Calculated properties

Compound, Symmetry, Case, Theory, Remark, Result, measured
ordered In0.5Ga0.5As, "P1, no. 1", "neutral antisite indium on the gallium sublattice (In_Ga) (site 1 of 3), 24-atom cell, from the pure elements", PBE+D3(BJ), doubtful: it includes the strain energy of another functional's geometry, formation energy E_f 0.35 eV, -
ordered W0.75Mo0.25SSe, "Pmm2, no. 25", "neutral vacancy on the tungsten sublattice (V_W) (site 1 of 3), 24-atom cell, from the pure elements", rev-vdW-DF2, -, formation energy E_f 6.29 eV, -
akimotoite (MgSiO3), R-3, "(11-20) surface, 7.1 Å film", PBE+D3, -, electron affinity χ 3.09 eV, -
moganite (silica), "C2/c, no. 15", "(001) slab, 10.3 Å film", DFT (PBEsol), -, computed energy band gap 1.93 eV, bulk SiO2 (phase not stated): band gap 9.0 eV (300 K)
ordered Mg0.5Zn0.5O(010) surface, "Pmc2_1, no. 26", 5.6 Å film, rigid-ion Morse (force field), -, surface energy σ 1.21 J m-2, -
CoPd(11-20) surface, "R-3m, no. 166", 9.2 Å film, DFT (LDA), doubtful: it includes the strain energy of another functional's geometry, surface energy σ 2.42 J m-2, -
cubic CaZrO3, Pm-3m, "Nb substituting for Zr, 12.5% Nb", DFT (r2SCAN), -, unit-cell parameter a 4.100 Å; mean dopant-site bond length (CN = 6) 2.005 Å; change in cell volume per atom -1.046 %, -
In6P3SbAs2(10-10) surface, "P31m, no. 157", 6.4 Å film, DFT (PBEsol), -, ionisation energy 5.20 eV, -